When the reaction [C3H4F3S]* + Ru(tmm)(CO)3 → [C3H4F3S]Ru(tmm)(CO)2* + CO (Ru(tmm)(CO)3 = tricarbonyl(trimethylenemethane)ruthenium) at a full inhibitor layer of CF3C2H4SH (bound by CF3C2H4SH → C3H4SF3* + ½ H2; 5.6 per nm²), less one molecule per cell, on bare TiN(100) slab (simulation cell cross-section 1.78 nm²) is calculated with r²SCAN+rVV10 (remark: not checked against measurements; from a constrained structure, not a true saddle), the transition-state energy (relative to the separated reactants) is 3.98 eV.
We ran rev-vdW-DF2//r²SCAN+rVV10 on the reaction Mo(CO)6 → Mo(CO)5* + CO* at a full inhibitor layer of iodoethane (bound by EtI → C2H5* + I*; 2.6 per nm²), less one molecule per cell, on Mo (110), bare (simulation cell cross-section 1.54 nm²) (remark: not checked against measurements; from a constrained structure, not a true saddle; other bonds change too; the inhibitors move aside, over an unknown barrier; the top is only an upper limit; the top may be a constrained point on the way into the layer) and found that its transition-state energy (relative to the separated reactants) is -0.97 eV and its shift of the transition-state energy by the inhibitor (inhibited less uninhibited surface, each at its best site) is 3.65 eV.
We ran optB88-vdW//r²SCAN+rVV10 on the reaction [C5H4N]* + MoO2Cl2 → Cl* + [C5H4N]MoO2Cl* at a full inhibitor layer of pyridine (bound by pyridine → C5H4N* + ½ H2; 4.2 per nm²) on Pt (111), bare (simulation cell cross-section 1.67 nm²) (remark: not checked against measurements; an unconfirmed saddle) and found that its transition-state energy (relative to the separated reactants) is 0.92 eV.
We ran optB88-vdW//r²SCAN+rVV10 on the reaction O-H* + InCp → O-In* + CpH (InCp = (cyclopentadienyl)indium) at a full inhibitor layer of aniline (bound by aniline + OH* → C6H6N* + H2O; 4.5 per nm²) on a-Al2O3 (7.2 OH/nm²) (simulation cell cross-section 1.11 nm²) (remark: not checked against measurements; one patch of a glass that a learned potential made; the slab has a lower form) and found that its transition-state energy (relative to the separated reactants) is 1.65 eV, its activation barrier (from the adsorbed state) is 2.09 eV, its shift of the transition-state energy by the inhibitor (inhibited less uninhibited surface, each at its best site) is 1.94 eV, its reaction energy (from the separated reactants to the adsorbed products) is -0.03 eV and its reaction energy (from the separated reactants to the separated products) is 0.33 eV.
We ran HSE06-D3(BJ)//r²SCAN+rVV10 on the reaction Ru(tmm)(CO)3 → Ru(tmm)(CO)2* + CO (Ru(tmm)(CO)3 = tricarbonyl(trimethylenemethane)ruthenium) at a full inhibitor layer of 1,2-ethanedithiol (bound by ethanedithiol + NH2* → C2H5S2* + NH3; 3.4 per nm²), less one molecule per cell, on amorphous Si3N4 with 4.3 NH2 and 4.3 NH per nm² (1.16 nm² cell) (remark: not checked against measurements; an unconfirmed saddle; its edge-sharing tetrahedra may be unusually reactive; one patch of a glass that a learned potential made; the reference layer relaxed to a lower form; the slab has a lower form) and found that its transition-state energy (relative to the separated reactants) is 1.35 eV and its shift of the transition-state energy by the inhibitor (inhibited less uninhibited surface, each at its best site) is 0.50 eV.
When the reaction O-H* + Ru(tmm)(CO)3 → O-Ru(CO)3(tmm·H)* (Ru(tmm)(CO)3 = tricarbonyl(trimethylenemethane)ruthenium) on monoclinic HfO2(001) after amination to coverages of 3.8 nm⁻² bridging NH2 and 3.8 nm⁻² bridging OH (simulation cell cross-section 1.06 nm²) is calculated with optB88-vdW//r²SCAN+rVV10 (remark: r2SCAN+rVV10 missed its lab check on barriers; a lower path may exist; crowded by its periodic images; the slab has a lower form), the transition-state energy (relative to the separated reactants) is 1.77 eV.
We ran optB88-vdW//r²SCAN+rVV10 on the reaction [C6H12BO2]* + Ru(EtCp)2 → EtCp* + [C6H12BO2]Ru(EtCp)* (Ru(EtCp)2 = bis(ethylcyclopentadienyl)ruthenium) at a full inhibitor layer of pinacolborane (bound by HBpin → BC6H12O2* + ½ H2; 2.5 per nm²) on Ru (0001), bare (simulation cell cross-section 1.57 nm²) (remark: not checked against measurements; from a constrained structure, not a true saddle) and found that its transition-state energy (relative to the separated reactants) is 5.82 eV and its activation barrier (from the adsorbed state) is 6.63 eV.
When the reaction [C6H6N]* + Ru(acac)2(CO)2 → acac* + [C6H6N]Ru(acac)(CO)2 (Ru(acac)2(CO)2 = bis(acetylacetonato)dicarbonylruthenium) at a full inhibitor layer of aniline (bound by aniline → C6H6N* + ½ H2; 5.4 per nm²), less one molecule per cell, on Cu (111), bare (simulation cell cross-section 1.48 nm²) is calculated with optB88-vdW//r²SCAN+rVV10 (remark: not checked against measurements; a surface atom is drawn up, over an unknown barrier; an inhibitor lifts off the surface, over an unknown barrier; from a constrained structure, not a true saddle), the transition-state energy (relative to the separated reactants) is 2.06 eV and the activation barrier (from the adsorbed state) is 2.84 eV.
We ran optB88-vdW//r²SCAN+rVV10 on the reaction Zr(NMe2)4 → C8H23N4Zr* + H* (by C-H scission; Zr(NMe2)4 = tetrakis(dimethylamido)zirconium) on native-oxide model for ruthenium consisting of a disordered RuO2 layer on Ru(0001) with 3.8 OH per square nanometre (simulation cell cross-section 1.57 nm²) (remark: r2SCAN+rVV10 missed its lab check on barriers; its electronic state is in doubt; one patch of a glass that a learned potential made) and found that its transition-state energy (relative to the separated reactants) is -1.94 eV.
When the reaction WOCl4 → WOCl4* (between the inhibitors) at a full inhibitor layer of butanethiol (bound by BuSH → C4H9S* + ½ H2; 6.1 per nm²), less one molecule per cell, on W (110), bare (simulation cell cross-section 1.48 nm²) is calculated with rev-vdW-DF2//r²SCAN+rVV10 (remark: not checked against measurements; a lower path may exist; its electronic state is in doubt; the inhibitors move aside, over an unknown barrier; the reference layer relaxed to a lower form; the top may be a constrained point on the way into the layer), the transition-state energy (relative to the separated reactants) is -1.29 eV.
When the reaction [C4H9S]* + HfCl4 → Cl* + [C4H9S]HfCl3 at a full inhibitor layer of butanethiol (bound by BuSH + NH2* → C4H9S* + NH3; 3.4 per nm²) on Si(100)-(2×1), with one NH2 and one H on each dimer, and every NH2 on the same side of the row (1.18 nm² cell) is calculated with r²SCAN+rVV10 (remark: not checked against measurements; an unconfirmed saddle), the transition-state energy (relative to the separated reactants) is 0.52 eV and the activation barrier (from the adsorbed state) is 1.40 eV.
We ran r²SCAN+rVV10 on the reaction MoOF3* + H2 → MoHOF2* + HF on hydroxylated monoclinic ZrO2(-111), with 4.5 bridging OH per nm², carrying the product of O-H* + MoOF4 → O-MoOF3* + HF (1.33 nm² cell) (remark: not checked against measurements; the saddle may be that of another motion) and found that its transition-state energy (relative to the separated reactants) is 1.23 eV.
When the reaction O-H* + HfCl4 → O-HfCl3* + HCl at a full inhibitor layer of ethanol (bound by EtOH + OH* → C2H5O* + H2O; 3.4 per nm²), less one molecule per cell, on a-MoO3 surface (4.1 OH nm⁻²) representing the native oxide of molybdenum (simulation cell cross-section 1.46 nm²) is calculated with r²SCAN+rVV10 (remark: not checked against measurements; from a constrained structure, not a true saddle; one patch of a glass that a learned potential made; the products lie above the transition state), the transition-state energy (relative to the separated reactants) is -0.68 eV and the shift of the transition-state energy by the inhibitor (inhibited less uninhibited surface, each at its best site) is 0.00 eV.
We ran HSE06-D3(BJ)//r²SCAN+rVV10 on the reaction O-[C3H9Si]* + Hf(NMe2)4 → O-Hf(NMe2)3* + [C3H9Si]NMe2 (Hf(NMe2)4 = tetrakis(dimethylamido)hafnium) at a full inhibitor layer of (dimethylamino)trimethylsilane (bound by SiMe3(NMe2) + H* → SiC3H9* + C2H7N; 2.3 per nm²), less one molecule per cell, on hydroxylated rutile SnO2(110), with 4.7 terminal OH and 4.7 bridging OH per nm² (1.29 nm² cell) (remark: not checked against measurements; from a constrained structure, not a true saddle; other bonds change too; sensitive to the slab's thickness) and found that its transition-state energy (relative to the separated reactants) is 2.02 eV and its activation barrier (from the adsorbed state) is 3.17 eV.
When the reaction O-H* + HfCl4 → O-HfCl3* + HCl at a full inhibitor layer of (dimethylamino)trimethylsilane (bound by SiMe3(NMe2) + H* → SiC3H9* + C2H7N; 2.5 per nm²) on SiO2(101) (α-cristobalite, 4.9 single SiOH/nm²) (simulation cell cross-section 1.63 nm²) is calculated with HSE06-D3(BJ)//r²SCAN+rVV10 (remark: not checked against measurements; from a constrained structure, not a true saddle; the true top may be higher), the transition-state energy (relative to the separated reactants) is 0.27 eV and the shift of the transition-state energy by the inhibitor (inhibited less uninhibited surface, each at its best site) is 1.18 eV.
When the reaction [C4H9S]* + MoO2Cl2 → Cl* + [C4H9S]MoO2Cl at a full inhibitor layer of butanethiol (bound by BuSH + OH* → C4H9S* + H2O; 5.8 per nm²), less one molecule per cell, on hydroxylated h-La2O3(0001) with 10.0 OH nm⁻² (simulation cell cross-section 1.20 nm²) is calculated with rev-vdW-DF2//r²SCAN+rVV10 (remark: not checked against measurements; from a constrained structure, not a true saddle; other bonds change too; the products lie above the transition state; the slab has a lower form; the surface has many forms, and lower ones may exist), the transition-state energy (relative to the separated reactants) is -0.31 eV.
We ran r²SCAN+rVV10 on the reaction MoO2Cl2 → MoO2Cl* + Cl* on bare Pnma-NiSi(010) (b < a, c) (simulation cell cross-section 1.13 nm²) (remark: this method missed its lab check on barriers; a higher saddle may lie on the way; its electronic state is in doubt; the path was followed in a higher electronic state; the saddle may be that of another motion; the slab has a lower form) and found that its transition-state energy (relative to the separated reactants) is -2.31 eV.